According to r2SCAN+U, the sodium iron aluminum oxide Na<sub>2</sub>FeAlO<sub>4</sub> (P2<sub>1</sub>, monoclinic) has a density of 3.09 g/cm^3 and an energy above the convex hull of competing phases of 15 meV/atom.